Calculated properties

fluorinated m-HfO2 (001) with bridging F at 7.6 per nm², recoil ejection of Hf from the surface, kick 25° from the outward normal at a random open azimuth to the Hf atom, which has 4 Hf-O and 2 Hf-F bonds to the surface and lies 1.13 Å below the highest atom, 1.06 nm² cell at 0 K, one trajectory after a recoil of 30.67 eV, the departing fragment being the kicked atoms with any ligands that hung on them, less any that have broken away by r²SCAN molecular dynamics (remark: may be off, as the trajectory didn't conserve energy well) -> magnetic moment within the departing fragment's atomic spheres (at 10.81 fs) 0.00 μB, magnetic moment within the departing fragment's atomic spheres (at 20.74 fs) 0.00 μB, magnetic moment within the departing fragment's atomic spheres (at 31.24 fs) 0.00 μB, magnetic moment within the departing fragment's atomic spheres (at 42.74 fs) 0.00 μB, magnetic moment within the departing fragment's atomic spheres (at 57.71 fs) 0.00 μB, magnetic moment within the departing fragment's atomic spheres (at 72.68 fs) 0.00 μB
initially bare Al(110), then modified (added Br: 8.9 per nm²), recoil ejection of AlBr2 from the surface, kick along the outward normal to the group AlBr2 as a whole, which has 2 Al-Br bonds to the surface and whose Al lies 1.16 Å below the highest atom, 0.90 nm² cell at 0 K, one trajectory after a recoil of 2.983 eV, the departing fragment being the kicked atoms with any ligands that hung on them, less any that have broken away by r²SCAN molecular dynamics -> magnetic moment within the departing fragment's atomic spheres (at 31.23 fs) 0.00 μB, magnetic moment within the departing fragment's atomic spheres (at 66.3 fs) 0.00 μB, magnetic moment within the departing fragment's atomic spheres (at 128.63 fs) 0.00 μB
Si(100)-(2×1):H surface (initially one H per dimer atom) with HF added at a coverage of 2.5 nm⁻², recoil ejection of F from the surface, kick along the outward normal to the F atom, which has 1 F-Si bond to the surface and is outermost, 1.18 nm² cell at 0 K, one trajectory after a recoil of 5.077 eV, the departing fragment being the kicked atoms with any ligands that hung on them, less any that have broken away by r²SCAN molecular dynamics (remark: may be off, as the trajectory didn't conserve energy well) -> magnetic moment within the departing fragment's atomic spheres (at 7.81 fs) 0.00 μB, magnetic moment within the departing fragment's atomic spheres (at 16.73 fs) 0.00 μB, magnetic moment within the departing fragment's atomic spheres (at 51.23 fs) 0.00 μB, magnetic moment within the departing fragment's atomic spheres (at 67.73 fs) 0.00 μB, magnetic moment within the departing fragment's atomic spheres (at 148.73 fs) 0.05 μB, magnetic moment within the departing fragment's atomic spheres (at 282.23 fs) 0.08 μB